DFT results

crystal, symmetry, system, functional, result
Hf2STe3, C2/m, -, r2SCAN+D3(BJ), length of lattice vector a 17.57 Å; cell parameter along the b axis 3.889 Å; lattice parameter c 13.41 Å
orthorhombic Au2CaZn5, "Immm, No. 71", -, DFT-PBEsol, length of lattice vector a 3.795 Å; cell parameter along the b axis 7.422 Å; lattice parameter c 10.07 Å
cristobalite-type germanium oxide, "P41212, No. 92", "Sb on the Ge site (Sb_Ge), substituted fraction x = 1/8", DFT-r2SCAN, length of lattice vector a 5.007 Å; lattice parameter c 7.512 Å; average distance from the dopant site to its 4 nearest neighbors 1.975 Å; volumetric strain based on volume per atom 6.346 %
AlCTa2 MAX phase, -, "Mn on the Al site (Mn_Al), x_Mn = 25%", DFT-PBEsol, length of lattice vector a 3.057 Å; lattice parameter c 13.65 Å; average distance from the dopant site to its 12 nearest neighbors 2.839 Å; volumetric strain based on volume per atom -2.137 %